{"formula": "methylated amorphous SiO2 (a model of SiOCH), with 2.8 Si-CH3 and 1.4 OH per nm²", "case": "reaction [C4H10O3Si]H* + RuO4 → [C4H10O3Si]RuO3(OH)* at a full inhibitor layer of butyltrihydroxysilane (bound by Si(nBu)(OH)3 → SiC4H11O3* + H*; 2.8 per nm²), less one molecule per cell,, 1.45 nm² cell", "xc": "r2SCAN+rVV10", "remark": "not checked against measurements; an unconfirmed saddle; one patch of a glass that a learned potential made; the slab may have a lower form", "E_TS − E(separated reactants) [eV]": 0.58, "reaction barrier from the adsorbed state [eV]": 1.41}
{"formula": "clean (110) facet of W", "case": "reaction MoF6 → MoF5* + F* at a full inhibitor layer of butanethiol (bound by BuSH → C4H9* + S* + ½ H2; 2.7 per nm²), 1.48 nm² of surface per supercell", "xc": "rev-vdW-DF2//r2SCAN+rVV10", "remark": "not checked against measurements; a higher saddle may lie on the way; an unconfirmed saddle; its electronic state is in doubt; the inhibitors move aside, over an unknown barrier", "E_TS − E(separated reactants) [eV]": -1.47, "reaction barrier from the adsorbed state [eV]": 0.15, "shift of the transition-state energy by the inhibitor, inhibited less uninhibited surface, each at its best site [eV]": 1.14}
{"formula": "a-HfO2 with a surface OH coverage of 6.7 per nm²", "case": "reaction O-H* + Hf(NMe2)4 → O-Hf(NMe2)3* + HNMe2 (Hf(NMe2)4 = tetrakis(dimethylamido)hafnium) at a full inhibitor layer of butylamine (bound by BuNH2 + OH* → C4H10N* + H2O; 4.2 per nm²), 1.19 nm² of surface per supercell", "xc": "rev-vdW-DF2//r2SCAN+rVV10", "remark": "not checked against measurements; a surface atom is drawn up, over an unknown barrier; an unconfirmed saddle; one patch of a glass that a learned potential made", "E_TS − E(separated reactants) [eV]": 1.89, "reaction barrier from the adsorbed state [eV]": 2.54, "shift of the transition-state energy by the inhibitor, inhibited less uninhibited surface, each at its best site [eV]": 3.56}
{"formula": "non-crystalline Si3N4 with 4.3 surface NH2 and 4.3 surface NH per square nanometer", "case": "reaction MoO2Br2 → MoO2Br2* (in which the surface's Si-N bond parts) at a full inhibitor layer of acetic acid (bound by AcOH + NH2* → C2H3O2* + NH3; 4.3 per nm²), 1.16 nm² of surface per supercell", "xc": "HSE06-D3(BJ)//r2SCAN+rVV10", "remark": "not checked against measurements; its edge-sharing tetrahedra may be unusually reactive; one patch of a glass that a learned potential made; the slab has a lower form", "E_TS − E(separated reactants) [eV]": -0.20, "reaction barrier from the adsorbed state [eV]": 0.94, "shift of the transition-state energy by the inhibitor, inhibited less uninhibited surface, each at its best site [eV]": 0.23, "ΔE_r for forming the adsorbed products from the non-interacting reactants [eV]": -1.14}
{"formula": "clean (111) facet of Cu", "case": "reaction [C5H7O2]* + Hf(OiPr)4 → OiPr* + [C5H7O2]Hf(OiPr)3* (Hf(OiPr)4 = tetraisopropoxohafnium) at a full inhibitor layer of acetylacetone (enol) (bound by Hacac → C5H7O2* + ½ H2; 2.7 per nm²), 1.48 nm² of surface per supercell", "xc": "rev-vdW-DF2//r2SCAN+rVV10", "remark": "not checked against measurements; an unconfirmed saddle", "E_TS − E(separated reactants) [eV]": 0.06, "reaction barrier from the adsorbed state [eV]": 0.80}
{"formula": "clean (0001) facet of Ru", "case": "reaction AlMe3 → AlMe2* + Me* (AlMe3 = trimethylaluminium) at a full inhibitor layer of acetic acid (bound by AcOH → C2H3O2* + ½ H2; 7.6 per nm²), less one molecule per cell,, 1.57 nm² of surface per supercell", "xc": "optB88-vdW//r2SCAN+rVV10", "remark": "not checked against measurements; the top may be a constrained point on the way into the layer", "E_TS − E(separated reactants) [eV]": -0.34}
{"formula": "a-Al2O3 with a surface OH coverage of 7.2 per nm²", "case": "reaction [C2H3O2]* + MoF6 → F* + [C2H3O2]MoF5* at a full inhibitor layer of acetic acid (bound by AcOH + OH* → C2H3O2* + H2O; 5.4 per nm²), 1.11 nm² of surface per supercell", "xc": "r2SCAN+rVV10", "remark": "not checked against measurements; from a constrained structure, not a true saddle; one patch of a glass that a learned potential made; the constraint may raise the top; the reference layer relaxed to a lower form; the slab has a lower form", "E_TS − E(separated reactants) [eV]": 1.74, "reaction barrier from the adsorbed state [eV]": 2.44}
{"formula": "clean (100) surface of TiN", "case": "reaction RuCp2 → C10H9Ru* + H* (by C-H scission, with the H going to the surface's N; RuCp2 = bis(cyclopentadienyl)ruthenium) at a full inhibitor layer of bis(dimethylamino)dimethylsilane (bound by SiMe2(NMe2)2 → SiC4H12N* + C2H6N*; 1.1 per nm²), 1.78 nm² of surface per supercell", "xc": "rev-vdW-DF2//r2SCAN+rVV10", "remark": "not checked against measurements", "E_TS − E(separated reactants) [eV]": 1.11, "shift of the transition-state energy by the inhibitor, inhibited less uninhibited surface, each at its best site [eV]": 0.69, "ΔE_r for forming the adsorbed products from the non-interacting reactants [eV]": 0.84}
{"formula": "clean (111) facet of Pt", "case": "reaction Ru(tmm)(CO)3 → Ru(tmm)(CO)2* + CO* (Ru(tmm)(CO)3 = tricarbonyl(trimethylenemethane)ruthenium) at a full inhibitor layer of trimethoxy(propyl)silane (bound by Si(nPr)(OMe)3 → SiC6H15O3* + ½ H2; 1.8 per nm²), 1.67 nm² of surface per supercell", "xc": "rev-vdW-DF2//r2SCAN+rVV10", "remark": "not checked against measurements; from a constrained structure, not a true saddle; the inhibitors move aside, over an unknown barrier; the top may be a constrained point on the way into the layer", "E_TS − E(separated reactants) [eV]": -0.48, "shift of the transition-state energy by the inhibitor, inhibited less uninhibited surface, each at its best site [eV]": 2.52}
{"formula": "bare Mo(110)", "case": "reaction Mo(NtBu)2(NMe2)2 → Mo(NtBu)2(NMe2)* + NMe2* (Mo(NtBu)2(NMe2)2 = bis(tert-butylimido)bis(dimethylamido)molybdenum) at a full inhibitor layer of trimethoxy(propyl)silane (bound by Si(nPr)(OMe)3 → SiC5H13O2* + CH2O* + ½ H2; 2.0 per nm²), 1.54 nm² cell", "xc": "r2SCAN+rVV10", "remark": "not checked against measurements; the inhibitors move aside, over an unknown barrier", "E_TS − E(separated reactants) [eV]": 1.84, "reaction barrier from the adsorbed state [eV]": 2.74, "shift of the transition-state energy by the inhibitor, inhibited less uninhibited surface, each at its best site [eV]": 6.49}
{"formula": "OSG (SiCOH) with one methyl group per Si atom (modeled as Si22C22O33H66)", "case": "reaction Si-O + H2 → Si-H + H-O of one molecule with one Si-O bond, for one reaction site picked to give a low-energy product, where O joining 2 Si at 135° is displaced from Si bonded to 3 O and 1 C, breaking a 1.63 Å bond", "xc": "rev-vdW-DF2 on r2SCAN+rVV10 geometries", "remark": "barely checked against measurements; the glass is a bond-switching model; probably about 0.2 eV too low, to judge by coupled cluster on molecules", "reaction barrier measured from the free molecule and the empty glass [eV]": 2.45, "barrier to reaction from the molecule's energetically most favourable state beside the bond [eV]": 2.09}